Simulation summary

- ZrPtZn (P-62m): SG4 electronic density of states near the Fermi level (within about 0.4 eV) 0.642 states/eV per atom
- Ag2AuPt (No. 25), substitutional zinc impurity at the silver site (next to 6 Ag, 4 Au and 2 Pt), site fraction 1/16: HSE06 hybrid DFT electronic density of states near the Fermi level (within about 0.4 eV) 0.268 states/eV per atom
- PdPtSi2 (No. 31): HSE06 hybrid DFT electronic density of states near the Fermi level (within about 0.4 eV) 0.199 states/eV per atom, modulus of rigidity (Hill average) 79.13 GPa, Hill Young's modulus EH 207.4 GPa, ω_max(Γ) of the simulation cell 410.1 cm⁻¹, Poisson's ratio (Hill) 0.311, polycrystalline longitudinal sound velocity 5.356 km s⁻¹
- CuIrNiS4 (No. 74), substitutional rhodium impurity at the iridium site, site fraction 1/4: r2SCAN+SOC electronic density of states near the Fermi level (within about 0.4 eV) 0.453 states/eV per atom
- Hf2NbS10Zr2 (No. 164), neutral sulfur on the hafnium site, supercell size: 45 atoms: HSEsol electronic density of states near the Fermi level (within about 0.4 eV) 0.150 states/eV per atom
- Ga5NiSc (No. 123), neutral nickel vacancy, supercell size: 28 atoms: EV93 electronic density of states near the Fermi level (within about 0.4 eV) 0.359 states/eV per atom
- In6Pd (No. 123): DFT (PBEsol) electronic density of states near the Fermi level (within about 0.4 eV) 0.454 states/eV per atom
- Cr5N4Ta3 (No. 99), substitutional molybdenum impurity at the chromium site (site 5 of 5), with 10% molybdenum: DFT (PBEsol) (remark: doubtful) electronic density of states near the Fermi level (within about 0.4 eV) 0.401 states/eV per atom, spin polarization near EF 5.98 %, total magnetic moment per cell 3.308 μB, maximum local spin moment 1.987 μB
- Ca2InNi4Sb3 (No. 21), substitutional lanthanum impurity at the calcium site, site fraction 1/6: r2SCAN-L electronic density of states near the Fermi level (within about 0.4 eV) 0.565 states/eV per atom
- WC-type HfS, substitutional chlorine impurity at the sulfur site, site fraction 1/18: DFT (PBEsol) electronic density of states near the Fermi level (within about 0.4 eV) 0.256 states/eV per atom
- Co2Si3Ti3 (No. 63): AM05 electronic density of states near the Fermi level (within about 0.4 eV) 0.801 states/eV per atom
- Ir4SrY (No. 216), substitutional lutetium impurity at the yttrium site, site fraction 1/4: HSE06 hybrid DFT electronic density of states near the Fermi level (within about 0.4 eV) 0.569 states/eV per atom